| compound | symmetry | method | largest altermagnetic splitting [eV] | mean altermagnetic splitting [eV] | lead of the best altermagnetic order over the best other [meV per magnetic atom] |
|---|---|---|---|---|---|
| PdF2-type NiF2 | Pa-3 | r²SCAN+U | 0.15 | 0.026 | 0.2 |
| MnGeO4 | I41md | DFT-r2SCAN | 0.38 | 0.079 | 0.0 |